First-principles data

formula & symmetry & method & remark & highest optical phonon frequency at Γ [cm-1] \\
\hline
LaPSe & Pnma & DFT (PBEsol) & without LO-TO splitting & 351 \\
Sc₂Au₄ZnGa & R-3m & PET-OMat-S (machine-learned potential) & without LO-TO splitting & 211 \\
Pt₂Ni₈Ga & C2/m & DFT (PBEsol) & without LO-TO splitting & 268 \\
Na2Li2PbSb2 & R-3m & DFT (PBEsol) & without LO-TO splitting & 284 \\
HgSbTeI & Cm & DFT (PBEsol) & without LO-TO splitting & 174 \\
B₃N₂P & I-4m2 & DFT (PBEsol) & without LO-TO splitting & 1034 \\
LaTiPt₂Zn & I-4m2 & DFT (PBEsol) & without LO-TO splitting & 228 \\
Fe₅Co₆Si & Immm & PET-OMat-S (machine-learned potential) & without LO-TO splitting & 314 \\
WNi2 & P6/mmm & r2SCAN meta-GGA & without LO-TO splitting & 324 \\
Zr₄PtCu & P4/mmm & DFT (PBEsol) & without LO-TO splitting & 227 \\
CaPd2InGa & P4/nmm & PET-OMat-S (machine-learned potential) & without LO-TO splitting & 217 \\
Zr₂RuZn & P4/mmm & DFT (PBEsol) & without LO-TO splitting & 227 \\